DFT results

[r2SCAN] amorphous InGaZnO_x (In/Ga/Zn molar ratio 1/1/2), Zn atom (bonded to 4 O; 2.42 Å from the defect) at interstitial H (charge -1; as a hydroxyl; nearest metals Zn at 2.4 Å, Ga at 2.6 Å, Ga at 2.7 Å, Zn at 3.0 Å and Ga at 3.0 Å) (remark: such values missed their lab check; a learned potential made the glass; metals trap two of the electrons, and in HSE06 such forms are almost never as stable as charge +1): ⁶⁷Zn C_Q = 47.3 MHz, quadrupolar asymmetry parameter η_Q = 0.32
[HSE06 on r2SCAN geometries] amorphous InGaZnO4 of low density (5.53 g/cm³), Zn atom (with a share of the trapped electrons; neighbours O at 1.94, 1.98 and 2.13 Å; nearest metal In at 2.52 Å; 2.7 Å from the defect) at an O vacancy holding one H (charge -1; as H on metal; the missing O was bonded to 1 In, 2 Ga and 1 Zn; nearest metals Ga at 1.8 Å, In at 2.5 Å, Ga at 2.5 Å, Zn at 2.7 Å and Zn at 2.9 Å) (remark: such values missed their lab check; a learned potential made the glass; it may ionize in a larger cell; metals trap two of the electrons, and in HSE06 such forms are almost never as stable as charge +1; includes a lasting rearrangement of the glass): ⁶⁷Zn C_Q = -23.0 MHz, quadrupolar asymmetry parameter η_Q = 0.55
[r2SCAN] amorphous InGaZnO_x (In/Ga/Zn molar ratio 2/1/3), Zn atom (bonded to 4 O; 3.52 Å from the defect) at interstitial H (charge -1; as H on metal; nearest metals Ga at 1.6 Å, Ga at 2.0 Å, Zn at 2.6 Å, Zn at 3.1 Å and In at 3.3 Å) (remark: such values missed their lab check; a learned potential made the glass; usually not the lowest form at this charge): ⁶⁷Zn C_Q = -22.9 MHz, quadrupolar asymmetry parameter η_Q = 0.73
[HSE06 on r2SCAN geometries] a-In-Zn-O (cation ratio In:Zn = 2:1), Zn atom (bonded to 5 O at 1.93 to 2.30 Å), defect-free, quenched sample 1 (remark: such values missed their lab check; a learned potential made the glass): ⁶⁷Zn C_Q = 24.3 MHz